Calculated properties

an isolated AlN(10-10) slab of 7 cation planes built from the P6_3mc wurtzite phase (clean slab) was studied in r²SCAN+rVV10 (remark: not checked against measurements), where its surface stress along the cell's 3.10 Å edge (positive if tensile) equals -2.74 N/m, its surface stress perpendicular to the cell's 3.10 Å edge (positive if tensile) equals -1.04 N/m and its magnitude of the shear surface stress along the cell's 3.10 Å edge equals 0.00 N/m.